Calculated properties

## Pt3In7 (Im-3m), point defect Cd(In) (4-fold site), site fraction 1/28
PET-OMat-S (machine-learned potential) results
substitution energy: 0.17 eV

## V2N3 (P-3m1), point defect Mo(V), site fraction 1/14
DFT (LDA) results
remark: doubtful: it includes the strain energy of another functional's geometry
substitution energy: 1.07 eV

## Mg2GeSiN4 (Pc), point defect O(N) (site 2 of 4), site fraction 1/16
revTPSS results
remark: doubtful: it includes the strain energy of another functional's geometry
substitution energy: -0.59 eV

## BC8 carbon, point defect Ga(C), site fraction 1/32
PW91 results
remark: doubtful: it includes the strain energy of another functional's geometry
substitution energy: 6.84 eV